formula; symmetry; case; theory; remark; result; expt.
diamond cubic elemental silicon; -; substitutional Au dopant (Au_Si); DD-RSH-CAM; "spin-orbit coupling matters here, and is left out; less sure for a partly filled d or f shell"; "transition level above valence band (+1/0) 0.37 eV; transition level below conduction band (+1/0) 0.72 eV; transition level above valence band (0/-1) 0.73 eV; transition level below conduction band (0/-1) 0.35 eV"; Si (Fd-3m): defect level above the valence band 0.35 eV (for Au, deep donor), defect level below the conduction band 0.76 eV (for Au, donor), defect level above the valence band 0.61 eV (for Au, acceptor, substitutional), defect level below the conduction band 0.54 eV (for Au, acceptor, Au0/Au-)
Si on B's site in free-standing monolayer h-BN; -; -; hybrid DFT (HSE06); such values missed their lab check; "transition level above valence band (+1/0) 1.64 eV; transition level relative to the vacuum level (+1/0) -4.93 eV; transition level above valence band (0/-1) 4.39 eV; transition level relative to the vacuum level (0/-1) -2.18 eV"; -
2H-tungsten(IV) selenide; -; K interstitial (K_i); DD-RSH-CAM + a hydrogenic model with r2SCAN's band mass; "a lower state may be missing; this method missed its lab check"; "transition level above valence band (+1/0) 1.45 eV; transition level below conduction band (+1/0) 0.06 eV"; -
monoclinic hafnium dioxide; -; S replacing O (S_O), on the 4e site with 3 Hf + 1 O neighbours at a mean 2.19 Å; G0W0@r2SCAN + r2SCAN relaxation energies; "an unsure finite-size correction; the host's gap may be too narrow; not converged with the cell's size; not checked against measurements"; "transition level above valence band (+6/+4) 0.86 eV; transition level above valence band (+4/+2) 1.47 eV"; -
cubic diamond (carbon); -; substitutional Se dopant (Se_C); r2SCAN with HSE06 band edges; "an unsure finite-size correction; the host's gap may be too narrow"; "transition level above valence band (+2/+1) 2.85 eV; transition level below conduction band (+2/+1) 2.44 eV"; -
β-trisilicon tetranitride; P63/m, #176; complex formed by B replacing Si and C replacing N (B_Si–C_N), in its lowest form at each charge; DD-r2SCAN; not checked against measurements; "transition level above valence band (+1/0) 1.78 eV; pressure coefficient of the transition level's height above the valence band (+1/0) -20 meV/GPa; pressure coefficient of the transition level's depth below the conduction band (+1/0) 34 meV/GPa"; -
corundum-type gallia; -; Al replacing Ga (Al_Ga); hybrid DFT (HSE06); "the carriers may be the host's own; a charge may not be stable; the host's gap may be too narrow"; "transition level above valence band (+2/0) 0.47 eV; transition level below conduction band (+2/0) 4.16 eV"; -
zinc-blende Ge0.5Si0.5; -; Co interstitial (Co_i); G0W0@r2SCAN + r2SCAN relaxation energies; "a lower state may be missing; less sure for a partly filled d or f shell; a charge may not be stable; a doubtful quasiparticle; not converged with the cell's size; not checked against measurements"; transition level above valence band (0/-1) 0.99 eV; -
alpha-aluminium oxide; R-3c, #167; Os replacing Al (Os_Al), net spin 1 μB at charge 0 and 0 μB at charge -1; hybrid DFT (HSE06); -; "transition level above valence band (0/-1) 4.94 eV; transition level below conduction band (0/-1) 3.18 eV"; -
Ti substituting for Mo adjacent to V_Te in free-standing monolayer 2H-MoTe2; -; -; r2SCAN+rVV10; such values missed their lab check; "transition level above valence band (+1/0) -0.11 eV; transition level below conduction band (+1/0) 1.28 eV; transition level relative to the vacuum level (+1/0) -5.19 eV; transition level above valence band (0/-1) 0.54 eV; transition level below conduction band (0/-1) 0.63 eV; transition level relative to the vacuum level (0/-1) -4.53 eV"; -
wurtzite gallium(III) nitride; -; W interstitial (W_i), net spin 0 μB at charge +4 and 1 μB at charge +3, in a metastable form at charge +3; DD-r2SCAN; -; "transition level above valence band (+4/+3) 1.55 eV; transition level below conduction band (+4/+3) 2.14 eV"; -
4H-carborundum; P63mc, #186; complex formed by antisite C on the Si sublattice and the H interstitial (C_Si–H_i), in its lowest form at each charge; DFT (r2SCAN); "its two charges lie on unlike sites or axes; not checked against measurements"; "transition level above valence band (0/-1) 2.17 eV; pressure coefficient of the transition level's height above the valence band (0/-1) 10 meV/GPa; pressure coefficient of the transition level's depth below the conduction band (0/-1) -8 meV/GPa"; -
α-quartz silicon dioxide; P3221, #154; O self-interstitial (O_i), net spin 0 μB at charge 0 and 1 μB at charge -1; HISS; this method missed its lab check; "transition level above valence band (0/-1) 4.94 eV; transition level below conduction band (0/-1) 4.03 eV"; -
Cu2O; Pn-3m; Zn on Cu's site, in its lowest form at each charge; HSEsol; not checked against measurements; "transition level above valence band (+1/0) 1.40 eV; pressure coefficient of the transition level's height above the valence band (+1/0) 0 meV/GPa; pressure coefficient of the transition level's depth below the conduction band (+1/0) 23 meV/GPa"; -
disilicon dinitride oxide (Si2N2O); Cmc21, #36; Si vacancy (V_Si), net spin 0 μB at charge 0 and 1 μB at charge -1, in a metastable form at charge 0; DFT (r2SCAN); "a lower electronic state was found; one charge is never the lowest (negative U); this method missed its lab check"; "transition level above valence band (0/-1) 0.51 eV; transition level below conduction band (0/-1) 5.12 eV"; -
zinc-blende InP; F-43m; Ir on In's site; r2SCAN+rVV10 with HSE06 band edges; "spin-orbit coupling matters here, and is left out; less sure for a partly filled d or f shell"; "transition level above valence band (+2/+1) 0.33 eV; transition level below conduction band (+2/+1) 1.09 eV; transition level above valence band (+1/0) 0.78 eV; transition level below conduction band (+1/0) 0.64 eV; transition level above valence band (0/-1) 1.08 eV; transition level below conduction band (0/-1) 0.33 eV"; -
interstitial O in amorphous In-Ga oxide (In:Ga = 1:2); -; at a site where it rests at charge 0 as a peroxide ion, with O bonded to Ga at 1.95 Å, In at 2.18 Å, and O bonded to In at 2.14 Å, In at 2.15 Å; hybrid DFT (HSE06); "a learned potential made the glass; not checked against measurements, and a related check on crystals missed; one site in one model; includes a lasting rearrangement of the glass"; transition level above valence band (0/-2) 2.09 eV; -
indium gallium zinc oxide (InGaZnO4); P2/m, #10; Ir replacing Ga (Ir_Ga), with its cations ordered, in its lowest form at each charge; DFT (r2SCAN); not checked against measurements; "transition level above valence band (+2/+1) 0.55 eV; pressure coefficient of the transition level's height above the valence band (+2/+1) -21 meV/GPa; pressure coefficient of the transition level's depth below the conduction band (+2/+1) 40 meV/GPa"; -
monoclinic zirconium oxide; P21/c, #14; Ru replacing Zr (Ru_Zr), net spin 1 μB at charge -1 and 0 μB at charge -2; DFT (r2SCAN); this method missed its lab check; "transition level above valence band (-1/-2) 3.31 eV; transition level below conduction band (-1/-2) 0.84 eV"; -
added gallium atom in amorphous SiOₓ at x = 1.5; -; mean over cells' lowest sites; DFT (r2SCAN); "not checked against measurements; the glass is a bond-switching model"; transition level above valence band (+1/0) 1.87 eV; -
rutile stannic oxide; P42/mnm, #136; Pt interstitial (Pt_i); hybrid DFT (HSE06); "a lower state may be missing; spin-orbit coupling matters here, and is left out; less sure for a partly filled d or f shell; a charge may not be stable; the host's gap may be too narrow; this method missed its lab check"; "transition level above valence band (+4/+3) 1.56 eV; transition level below conduction band (+4/+3) 1.30 eV; transition level above valence band (+3/+2) 1.57 eV; transition level below conduction band (+3/+2) 1.29 eV"; -
ordered Ge0.25Si0.75; P-4m2, #115; Pd replacing Ge (Pd_Ge), an ordered alloy; DD-RSH-CAM; "less sure for a partly filled d or f shell; this method missed its lab check"; "transition level above valence band (+1/0) 0.14 eV; transition level below conduction band (+1/0) 0.76 eV"; -
Nb-on-W substitutional defect in suspended monolayer 2H-WS2 subjected to 2% equibiaxial tension; -; -; rev-vdW-DF2; such values missed their lab check; "transition level above valence band (+1/0) -0.28 eV; transition level below conduction band (+1/0) 1.73 eV; transition level relative to the vacuum level (+1/0) -6.15 eV; transition level above valence band (0/-1) 0.49 eV; transition level below conduction band (0/-1) 0.96 eV; transition level relative to the vacuum level (0/-1) -5.37 eV"; -
Cl on Sb's site in free-standing monolayer antimonene (buckled honeycomb); -; -; rev-vdW-DF2; "the same atoms are lower as another defect; its spin or shape changed in this method; such values missed their lab check"; "transition level above valence band (+1/0) -0.53 eV; transition level below conduction band (+1/0) 1.75 eV; transition level relative to the vacuum level (+1/0) -5.49 eV"; -